IrRu (10-10) surface (space group P-3m1, trigonal), slab thickness = 4.7 Å by WC => average DOS within approximately ±0.2 eV of the Fermi level 1.108 states/eV per atom
MoTa, (001) film, film thickness ~11 Å, {110}-oriented with respect to the parent cubic axes, Nb in place of the outermost Ta by HLE17 => electron work function 4.8 eV
RaFAt (space group P4/nmm), (100) surface, 9.6 Å film by DFT-PBEsol => VBM depth below vacuum 4.8 eV
Al2Mg2S3Te2 (space group P-3m1, trigonal) by rVV10 => K_0 37 GPa